* bcc Mo Σ5 (001) twist grain boundary containing Ta, one solute atom per 0.99 nm²: DFT-PBEsol (remark: the same calculation in r2SCAN missed its lab check) energy change on moving the solute from a substitutional site in bulk Mo to the most stable segregation site -0.04 eV